First-principles data

VAlO4 [C2/m] by r²SCAN+U -> K_0 177 GPa
Th4Ga3Pd11La2O10 [I4/mmm] by DFT-r2SCAN -> K_0 149 GPa